{"formula": "zinc diarsenide(001) surface", "sg": "P43212, #96", "case": "19.3 Å thick", "xc": "HSEsol", "valence band maximum below the vacuum level [eV]": 5.12}